{"formula": "Ge DB backed by three Ge atoms near the Ge(001)/SiO2 interface", "case": "1.0 angstroms inside the germanium from interface 2", "xc": "HSE", "remark": "one site in one model; one charge is only metastable; this method failed its lab check on Si and SiC", "transition level above valence band of Ge (+1/0) [eV]": -0.45, "transition level below conduction band of Ge (+1/0) [eV]": 1.12, "transition level above valence band of amorphous SiO2 (+1/0) [eV]": 3.31, "transition level below conduction band of amorphous SiO2 (+1/0) [eV]": 4.16, "transition level above valence band of Ge (0/-1) [eV]": -0.07, "transition level below conduction band of Ge (0/-1) [eV]": 0.74}